Task: estimate the DFT (r2SCAN) result for an Si vacancy containing added H near the interface of HfSiO4 with the (001) face of Si (at a depth of 3.1 Å in Si, measured from interface 1 between its upper (001) face and HfSiO4) (remark: one site in one model; includes a wider rearrangement of the stack; the defect moves or rebonds away from this site; not checked against measurements).
Answer: binding energy E_B (reference: H interstitial 7.9 Å into the Si, E_F = (E_C + E_V)/2 in Si, positive means bound) 1.12 eV and binding energy E_B in the n-type limit (E_F at the Si CBM, reference: H interstitial 7.9 Å into the Si, positive means bound) 1.27 eV